PET-OMat-S (machine-learned potential) run on ordered W₀.₅Mo₀.₅Pt (P4/mmm, tetragonal), on the lattice of WMoRh2 finished: lowest zone-center optical phonon frequency (negative if imaginary) = 103.7 cm⁻¹
HSE06 run on Ag₂ZnVTe₄ (I4̄, tetragonal) finished: magnetic moment = 0.12 Bohr magnetons per atom
r2SCAN run on ordered Al₀.₅Ga₀.₅VO₄ (Cm, monoclinic) finished: highest Gamma-point phonon wavenumber of the calculated cell = 974.5 cm⁻¹, E_mix (ref. AlVO₄ and GaVO₄, both C2/m) = 5.088 meV per atom
PBEsol run on Sr2SnO3Se (Ama2) finished: electron effective mass m* = 0.33 mₑ
PBEsol run on K₃HCl₂ (P3̄m1, trigonal), +0.75% uniaxial strain along [11-20] finished: lowest zone-center optical phonon frequency (negative if imaginary) = 65.82 cm⁻¹, direction-averaged optical dielectric constant = 2.509, zero-frequency electronic refractive index (directional average) = 1.584
r2SCAN run on TiTaAlC (P6̄m2, hexagonal) finished: V/N = 14.0 Å3/atom
r2SCAN run on ordered BeZn₀.₇₅Cd₀.₂₅Se₂ (P1, triclinic) finished: formation energy from the elements = -0.86 eV atom⁻¹
PET-OMat-S (machine-learned potential) run on YNiAg (Cmcm) finished: lowest zone-center optical phonon frequency (negative if imaginary) = 84.23 cm⁻¹
PBEsol run on ordered In₂S₂Te₀.₅Se₀.₅ (Imm2, orthorhombic) finished: Voigt–Reuss–Hill shear modulus = 10.68 GPa, E_VRH = 26.50 GPa, highest Gamma-point phonon wavenumber of the calculated cell = 336.9 cm⁻¹, E_mix (ref. In₂S₂Te and In₂S₂Se, both I41md) = 1.000 meV per atom, Poisson's ratio (Hill) = 0.240, polycrystalline longitudinal sound velocity = 2.702 km s⁻¹
optPBE-vdW run on Sc₂C (P3̄m1, trigonal) finished: formation energy from the elements = -0.52 eV atom⁻¹
PBEsol run on La2Y2PSbBi2 (P2/m), +2.4% biaxial strain in the (100) plane, other dimensions held finished: density of states N(E) averaged over approximately EF ± 0.2 eV = 0.176 states/eV per atom, ΔE vs. the undeformed cell = 14.35 meV per atom, ⟨σ∥⟩ (tension positive) = 3.036 GPa
HSE06 run on Ti5Cr (Cmmm) finished: theoretical E_gap = 0.00 eV